Calculated properties

According to HSE12s, Cd$_2$SbPO$_6$ (space group #63) has a computed E$_g$^dir of 4.063 eV.

At the DD-RSH-CAM level, Na6PO5Br (space group F-43m) shows a computed E$_g$^dir of 6.307 eV.

According to PBEsol, NaSbV4O12 (space group P-1) (+3% biaxial strain in the (001) plane, other dimensions held) has a computed E$_g$^dir of 1.630 eV.

At the HSE06+D3 level, C$_{11}$H$_{13}$ClN$_2$O (space group #2) (uniaxial strain ∥ [100]: +1%) shows a computed E$_g$^dir of 4.194 eV.